Computed values

r2SCAN meta-GGA predicts that a Zn atom (bonded to 4 O; 2.95 Å from the defect) at interstitial H (charge -1; as a hydroxyl; nearest metals Zn at 2.4 Å, Zn at 2.4 Å, Zn at 2.7 Å, Zn at 2.9 Å and Ga at 3.3 Å) in amorphous Ga-Zn mixed oxide with a molar Ga-to-Zn ratio of 1:2 (remark: not checked against measurements; a learned potential made the glass; metals trap two of the electrons, and in HSE06 such forms are almost never as stable as charge +1; includes a lasting rearrangement of the glass; without the cell's charged background, about 0.2 eV higher per unit of positive charge; with the core hole its sign may differ) has a Zn 1s BE shift (initial state only) vs. mean Zn BE of the defect-free film of 0.08 eV and an initial-state chemical shift of the Zn 1s XPS binding energy from the same atom's defect-free value of 0.04 eV. r2SCAN meta-GGA gives a Zn atom (bonded to 4 O; to 5 O without the defect; 2.45 Å from the defect) at an O vacancy holding two H (charge +2; as one H on metal and a hydroxyl; the missing O was bonded to 3 In and 1 Zn; nearest metals In at 2.1 Å, In at 2.1 Å, Zn at 2.5 Å, In at 2.6 Å and Zn at 3.2 Å) in amorphous In-Ga-Zn-O (In:Ga:Zn = 2:1:3) (remark: not checked against measurements; a learned potential made the glass; without the cell's charged background, about 0.2 eV higher per unit of positive charge; with the core hole its sign may differ) a Zn 1s BE shift (initial state only) vs. mean Zn BE of the defect-free film of 0.19 eV and an initial-state chemical shift of the Zn 1s XPS binding energy from the same atom's defect-free value of 0.28 eV. r2SCAN meta-GGA predicts that a Zn atom (bonded to 4 O; 2.63 Å from the defect) at interstitial H (charge -1; as H on metal; nearest metals Ga at 1.6 Å, Ga at 2.5 Å, Zn at 2.6 Å, Ga at 2.9 Å and Ga at 3.1 Å) in amorphous Ga-Zn mixed oxide with a molar Ga-to-Zn ratio of 2:1 (remark: not checked against measurements; a learned potential made the glass; usually not the lowest form at this charge; without the cell's charged background, about 0.2 eV higher per unit of positive charge; with the core hole its sign may differ) has a Zn 1s BE shift (initial state only) vs. mean Zn BE of the defect-free film of -0.12 eV and an initial-state chemical shift of the Zn 1s XPS binding energy from the same atom's defect-free value of -0.04 eV. r2SCAN meta-GGA predicts that a Zn atom (bonded to 6 O; to 5 O without the defect; 2.46 Å from the defect) at interstitial H (charge -1; as a hydroxyl; nearest metals Zn at 2.2 Å, Zn at 2.5 Å, Ga at 2.7 Å, Ga at 2.8 Å and Ga at 3.0 Å) in amorphous Ga-Zn mixed oxide with a molar Ga-to-Zn ratio of 1:1 (remark: not checked against measurements; a learned potential made the glass; metals trap two of the electrons; without the cell's charged background, about 0.2 eV higher per unit of positive charge; with the core hole its sign may differ) has a Zn 1s BE shift (initial state only) vs. mean Zn BE of the defect-free film of -0.60 eV and an initial-state chemical shift of the Zn 1s XPS binding energy from the same atom's defect-free value of -0.63 eV. r2SCAN meta-GGA gives a Zn atom (bonded to 4 O; 2.81 Å from the defect) at interstitial H (charge +1; as a hydroxyl; nearest metals Zn at 2.4 Å, Zn at 2.5 Å, Zn at 2.6 Å, Zn at 2.8 Å and Zn at 2.8 Å) in amorphous Ga-Zn oxide (Ga:Zn = 1:5) (remark: not checked against measurements; a learned potential made the glass; without the cell's charged background, about 0.2 eV higher per unit of positive charge; with the core hole its sign may differ) a Zn 1s BE shift (initial state only) vs. mean Zn BE of the defect-free film of 0.17 eV and an initial-state chemical shift of the Zn 1s XPS binding energy from the same atom's defect-free value of 0.13 eV. r2SCAN meta-GGA predicts that a Zn atom (bonded to 4 O; 3.53 Å from the defect) at an O vacancy holding one H (charge +1; as H on metal; the missing O was bonded to 2 Ga and 2 Zn; nearest metals Zn at 1.8 Å, Ga at 1.9 Å, Ga at 2.4 Å, Zn at 2.4 Å and Ga at 3.5 Å) in amorphous In-Ga-Zn-O (In:Ga:Zn = 1:3:6) (remark: not checked against measurements; a learned potential made the glass; without the cell's charged background, about 0.2 eV higher per unit of positive charge; with the core hole its sign may differ) has a Zn 1s BE shift (initial state only) vs. mean Zn BE of the defect-free film of 0.33 eV and an initial-state chemical shift of the Zn 1s XPS binding energy from the same atom's defect-free value of -0.02 eV. r2SCAN meta-GGA predicts that a Zn atom (bonded to 5 O; to 4 O without the defect; 2.42 Å from the defect) at interstitial H (charge -1; as a hydroxyl; nearest metals Zn at 2.4 Å, Zn at 2.4 Å, Zn at 2.4 Å, Ga at 2.6 Å and In at 2.7 Å) in amorphous In-Ga-Zn oxide (In:Ga:Zn = 5:1:6) (remark: not checked against measurements; a learned potential made the glass; it may ionize in a larger cell; metals trap two of the electrons, and in HSE06 such forms are almost never as stable as charge +1; includes a lasting rearrangement of the glass; without the cell's charged background, about 0.2 eV higher per unit of positive charge; with the core hole its sign may differ) has a Zn 1s BE shift (initial state only) vs. mean Zn BE of the defect-free film of -0.27 eV and an initial-state chemical shift of the Zn 1s XPS binding energy from the same atom's defect-free value of 0.03 eV. r2SCAN meta-GGA gives a Zn atom (bonded to 4 O; 3.10 Å from the defect) at interstitial H (charge -1; as H on metal; nearest metals Zn at 1.7 Å, Zn at 1.7 Å, Zn at 2.9 Å, Zn at 3.1 Å and Zn at 3.2 Å) in amorphous In-Zn mixed oxide with a molar In-to-Zn ratio of 1:5 (remark: not checked against measurements; a learned potential made the glass; usually not the lowest form at this charge; without the cell's charged background, about 0.2 eV higher per unit of positive charge; with the core hole its sign may differ) a Zn 1s BE shift (initial state only) vs. mean Zn BE of the defect-free film of -0.05 eV and an initial-state chemical shift of the Zn 1s XPS binding energy from the same atom's defect-free value of 0.06 eV. r2SCAN meta-GGA predicts that a Zn atom (bonded to 4 O; 3.66 Å from the defect) at an O vacancy (charge +2; the missing O was bonded to 1 In and 3 Zn; nearest metals Zn at 2.3 Å, Zn at 2.3 Å, Zn at 2.5 Å, In at 2.5 Å and Zn at 3.1 Å) in amorphous In-Zn mixed oxide with a molar In-to-Zn ratio of 1:3 (remark: not checked against measurements; a learned potential made the glass; includes a lasting rearrangement of the glass; without the cell's charged background, about 0.2 eV higher per unit of positive charge; with the core hole its sign may differ) has a Zn 1s BE shift (initial state only) vs. mean Zn BE of the defect-free film of -0.27 eV and an initial-state chemical shift of the Zn 1s XPS binding energy from the same atom's defect-free value of 0.05 eV. r2SCAN meta-GGA gives a Zn atom (bonded to 4 O; 2.87 Å from the defect) at interstitial H (charge -1; as a hydroxyl; nearest metals Zn at 2.3 Å, Zn at 2.5 Å, Zn at 2.5 Å, Zn at 2.6 Å and Zn at 2.9 Å) in amorphous In-Ga-Zn oxide (In:Ga:Zn = 1:1:4) (remark: not checked against measurements; a learned potential made the glass; metals trap two of the electrons, and in HSE06 such forms are almost never as stable as charge +1; includes a lasting rearrangement of the glass; without the cell's charged background, about 0.2 eV higher per unit of positive charge; with the core hole its sign may differ) a Zn 1s BE shift (initial state only) vs. mean Zn BE of the defect-free film of 0.00 eV and an initial-state chemical shift of the Zn 1s XPS binding energy from the same atom's defect-free value of -0.10 eV.